1. freestanding ZrO2 membrane with (110) faces and 7 cation layers, derived from the monoclinic P21/c polymorph, clean surface: r2SCAN+rVV10 (remark: not checked against measurements) average bond distance in metal layer 7 counting from the face with the higher vacuum energy 2.079 Å
2. freestanding Hf0.5Zr0.5O2 membrane with (110) faces and 12 cation layers, derived from the monoclinic P21/c polymorph, interleaved Hf and Zr atomic planes, adsorbate-free: r2SCAN+rVV10 (remark: not checked against measurements) average bond distance in metal layer 7 counting from the face with the higher vacuum energy 2.134 Å, average bond distance in metal layer 8 counting from the face with the higher vacuum energy 2.133 Å, average bond distance in metal layer 9 counting from the face with the higher vacuum energy 2.132 Å, average bond distance in metal layer 10 counting from the face with the higher vacuum energy 2.126 Å, average bond distance in metal layer 11 counting from the face with the higher vacuum energy 2.130 Å, average bond distance in metal layer 12 counting from the face with the higher vacuum energy 2.072 Å
3. unsupported (100) nanosheet comprising 8 cationic layers of t-HfO2 (P42/nmc), indexing cell: 3.6 × 3.6 × 5.2 Å, surface substitution: O → 2 F, count on each face: 3 per 37 Å² cell: r2SCAN+rVV10 (remark: not checked against measurements; it may have no barrier to the lower form; only metastable) average bond distance in metal layer 7 counting from the face with the higher vacuum energy 2.135 Å, average bond distance in metal layer 8 counting from the face with the higher vacuum energy 2.050 Å